Calculated properties

1. Si-N cleavage by F⁻(aq) + NH4⁺(aq) in Si(NH2)2(OH)-NH2 (SiN cluster model), 3 more waters included explicitly, 1 mol dm⁻³ etchant with its components already associated, proceeds associatively: LC-ωPBE-D3(BJ)/SMD//B3LYP-D4 (remark: this method missed its lab check) ΔGRC relative to isolated reactants (T = 25 °C) 11.8 kJ/mol, first transition-state free energy referenced to the reactants at infinite separation (silicon–fluorine bond formation, 25 °C) 34.1 kJ/mol, free energy ΔG of the reaction intermediate referenced to infinitely separated reactants (adduct, 25 °C) -17.6 kJ/mol, ΔG‡(TS2) with respect to the separated reactants for Si–N bond scission at 25 °C 10.6 kJ/mol, ΔG of the product complex vs. separated reactants (25 °C) -54.7 kJ/mol
2. the aqueous oxidation of the Si-H bond of Si(OH)-H on an edge of a ten-atom cage cut from silicon and capped with H, as on a (100) face (a cluster model of silicon) by H2O2 with F⁻, 3 further explicit waters, etchant at 1 mol/L, its parts already together, multistep oxidation: LC-ωPBE-D3(BJ)/SMD//B3LYP-D4 (remark: this method missed its lab check) ΔGRC relative to isolated reactants (T = 25 °C) 10.9 kJ/mol, activation free energy ΔG‡ from the isolated reactants to TS1 at 25 °C (H transfer with formation of the Si-O bond) 59.0 kJ/mol, free energy ΔG of the reaction intermediate referenced to infinitely separated reactants (adduct, 25 °C) 51.3 kJ/mol, ΔG(TS2) vs. separated reactants (O–H formation, Si–H and O–O scission, H transfer, 25 °C) 114.3 kJ/mol, ΔG of the product complex vs. separated reactants (25 °C) -436.6 kJ/mol
3. aqueous cleavage of the Si-O bond of Si(CH3)2-O in the ring Si(CH3)2O(SiH2O)3 (a cluster model of a low-k organosilicate) by F⁻, microsolvated by 3 extra waters, 1 mol/L etchant, associative route: r2SCAN-D4/SMD//B3LYP-D4 (remark: this method missed its lab check) ΔGRC relative to isolated reactants (T = 25 °C) 38.6 kJ/mol, first transition-state free energy referenced to the reactants at infinite separation (silicon–fluorine bond formation, 25 °C) 62.4 kJ/mol, free energy ΔG of the reaction intermediate referenced to infinitely separated reactants (adduct, 25 °C) 60.4 kJ/mol, ΔG‡(TS2) with respect to the separated reactants for Si–O bond scission at 25 °C 76.2 kJ/mol, ΔG of the product complex vs. separated reactants (25 °C) 48.2 kJ/mol
4. Si–Si scission by aqueous N(CH3)4⁺/OH⁻ in SiH(OH)2-SiH3 (Si cluster model), 3 more waters included explicitly, 1 mol dm⁻³ etchant with its components already associated, proceeds associatively: r2SCAN-D4/SMD//B3LYP-D4 (remark: this method missed its lab check) ΔGRC relative to isolated reactants (T = 25 °C) -28.0 kJ/mol, G_rel of the 1st intermediate (adduct, T = 25 °C, referenced to separated reactants) 4.8 kJ/mol, ΔG_TS2 (Si-Si breaking, T = 25 °C, relative to the free reactants) 11.0 kJ/mol, free energy of intermediate 2, with the bond cleaved and a new group on the centre, relative to the isolated reactants at 25 °C -33.7 kJ/mol, Gibbs energy ΔG of transition state 3 (hydrogen transfer step) with respect to infinitely separated reactants at 25 °C -36.9 kJ/mol, ΔG of the product complex vs. separated reactants (25 °C) -128.6 kJ/mol
5. aqueous cleavage of the Si-O bond of Si(C2H5)(CH3)2-OSiH3 (a cluster model of a silylated oxide or low-k film) by water, model with 3 extra explicit waters, reacting directly in pure water without forming an adduct: ωB97M-V/SMD//B3LYP-D4 (remark: this method missed its lab check) ΔGRC relative to isolated reactants (T = 25 °C) 20.9 kJ/mol, Gibbs energy of the transition state relative to the separated reactants (Si-O forms and Si-O breaks, 25 °C) 136.1 kJ/mol, ΔG of the product complex vs. separated reactants (25 °C) 29.7 kJ/mol
6. the aqueous cleavage of the Si-O bond of Si(OH)3-OSi(CH3)3 (a cluster model of a silylated oxide or low-k film) by H3PO4, 3 further explicit waters, etchant at 1 mol/L, associative path: LC-ωPBE-D3(BJ)/SMD//B3LYP-D4 (remark: this method missed its lab check) ΔGRC relative to isolated reactants (T = 25 °C) 17.1 kJ/mol, G_rel of the 1st intermediate (adduct, T = 25 °C, referenced to separated reactants) 62.3 kJ/mol, ΔG‡(TS2, H transfer) measured from the separated reactants at 25 °C 67.3 kJ/mol, ΔG(separated reactants → adduct Int2) at 25 °C 52.8 kJ/mol, Gibbs energy ΔG of transition state 3 (hydrogen transfer step) with respect to infinitely separated reactants at 25 °C 72.5 kJ/mol, Gibbs energy ΔG at 25 °C of the third intermediate (an adduct) referenced to infinitely separated reactants 73.0 kJ/mol
7. reaction Si(OH)3-OTi(OH)3 + H2O assisted by H3PO4 (aqueous Si–O cleavage, Ti silicate cluster model), microsolvated by 3 extra waters, 1 mol/L etchant, associative route: LC-ωPBE-D3(BJ)/SMD//B3LYP-D4 (remark: this method missed its lab check; includes the metal's uptake of water; the metal may hold too few waters; forms with a further bridge, which can be much lower, were left out) ΔGRC relative to isolated reactants (T = 25 °C) -24.8 kJ/mol, ΔG_TS1 vs. isolated reactants (Si–O bond making plus 2 H transfers, T = 25 °C) 48.3 kJ/mol, free energy ΔG of the reaction intermediate referenced to infinitely separated reactants (adduct, 25 °C) 43.5 kJ/mol, ΔG‡(TS2) with respect to the separated reactants for Si–O bond scission at 25 °C 57.2 kJ/mol, ΔG of the product complex vs. separated reactants (25 °C) 5.6 kJ/mol
8. HF attack on SiH(OH)2-H with Si–H cleavage in water, microsolvated by 3 extra waters, 1 mol/L etchant, associative route: DLPNO-CCSD(T)/CBS//B3LYP-D4 plus ωB97M-V/SMD solvation (remark: this method missed its lab check) ΔGRC relative to isolated reactants (T = 25 °C) 21.7 kJ/mol, ΔG_TS1 vs. isolated reactants (Si–F bond making plus 2 H transfers, T = 25 °C) 63.3 kJ/mol, free energy ΔG of the reaction intermediate referenced to infinitely separated reactants (adduct, 25 °C) 51.3 kJ/mol, Gibbs free energy ΔG at 25 °C of the second transition state, in which the Si–H bond breaks and hydrogen is transferred, referenced to infinitely separated reactants 72.8 kJ/mol, ΔG of the product complex vs. separated reactants (25 °C) -98.2 kJ/mol
9. Ti-N bond breaking by aqueous H3PO4 etchant on surface-oxidized Ti nitride (surface cluster model Ti(OH)3-NHTi(OH)3), 3 added explicit waters, c(etchant) = 1 mol/L, via initial addition of the new group to the metal: LC-ωPBE-D3(BJ)/SMD//B3LYP-D4 (remark: this method missed its lab check; includes the metal's uptake of water; the metal may hold too few waters; forms with a further bridge, which can be much lower, were left out) ΔGRC relative to isolated reactants (T = 25 °C) -54.2 kJ/mol, first transition-state free energy referenced to the reactants at infinite separation (titanium–oxygen bond formation, 25 °C) -36.0 kJ/mol, ΔG(INT) relative to isolated reactants (bond unbroken, new metal-bound group other than H₂O, T = 25 °C) -78.9 kJ/mol, ΔG of the product complex vs. separated reactants (25 °C) -121.8 kJ/mol
10. aqueous cleavage of the Si-C bond of SiF3-CH2NH2 (a cluster model of a low-k film, as made or after a plasma) by acid hydrolysis with H3O⁺, microsolvated by 3 extra waters, 1 mol/L etchant, associative route: r2SCAN-D4/SMD//B3LYP-D4 (remark: this method missed its lab check) ΔGRC relative to isolated reactants (T = 25 °C) -16.4 kJ/mol, Gibbs energy of the first transition state relative to the separated reactants (2 Si-O bonds form, 25 °C) 3.2 kJ/mol, free energy ΔG of the reaction intermediate referenced to infinitely separated reactants (adduct, 25 °C) -35.3 kJ/mol, Gibbs free energy of TS2 (Si–C bond cleavage with H transfer) relative to the separated reactants at 25 °C 68.6 kJ/mol, ΔG of the product complex vs. separated reactants (25 °C) -146.0 kJ/mol
11. H3PO4-assisted hydrolysis of the Si–O bond in Si(CH3)F2-OSiH3 (a low-k organosilicate cluster model) in aqueous solution, microsolvated by 3 extra waters, 1 mol/L etchant, associative route: r2SCAN-D4/SMD//B3LYP-D4 (remark: this method missed its lab check) ΔGRC relative to isolated reactants (T = 25 °C) 23.5 kJ/mol, first transition-state free energy referenced to the reactants at infinite separation (silicon–oxygen bond formation, 25 °C) 54.1 kJ/mol, G_rel of the 1st intermediate (adduct, T = 25 °C, referenced to separated reactants) 48.5 kJ/mol, ΔG(separated reactants → adduct Int2) at 25 °C 49.6 kJ/mol, Gibbs energy ΔG at 25 °C of transition state 3 (silicon–oxygen bond cleavage accompanied by hydrogen transfer) referenced to infinitely separated reactants 50.0 kJ/mol, ΔG of the product complex vs. separated reactants (25 °C) 28.9 kJ/mol
12. oxidation of SiH2(SiH3)-H at its Si-H bond by H2O2 with F⁻ ions in aqueous solution (cluster model of Si), 3 extra explicit H2O, preassociated etchant at 1 mol/L, multistep oxidation: LC-ωPBE-D3(BJ)/SMD//B3LYP-D4 (remark: this method missed its lab check) ΔGRC relative to isolated reactants (T = 25 °C) 24.1 kJ/mol, first transition-state free energy referenced to the reactants at infinite separation (silicon–fluorine bond formation, 25 °C) 58.5 kJ/mol, free energy ΔG of the reaction intermediate referenced to infinitely separated reactants (adduct, 25 °C) 59.1 kJ/mol, ΔG(TS2) vs. separated reactants (O–H formation, Si–H and O–O scission, H transfer, 25 °C) 148.1 kJ/mol, ΔG of the product complex vs. separated reactants (25 °C) -392.8 kJ/mol